Calculations on tetragonal CaV$_2$In$_4$ (#139) with r2SCAN meta-GGA (remark: not the ground state) yield a density of 6.583 g/cm³, a mean distance to the nearest neighbour of 2.930 Å, a lattice constant a of 7.280 Å, a lattice constant c of 5.723 Å and a mean distance from the V site to its 10 nearest neighbours of 2.963 Å.